Simulation summary

Calculations on PtNiCu2 (space group P4/mmm) with DFT (r2SCAN) yield a D(E) averaged from about 0.4 eV below to about 0.4 eV above EF of 1.136 states/eV per atom, a DOS spin polarization near EF of -27.40 % and a largest on-site spin moment of 0.328 Bohr magnetons.

With DFT (PBEsol), we obtain for Cr2AlB2 MAB phase a volume per atom of 9.3 Å³/atom.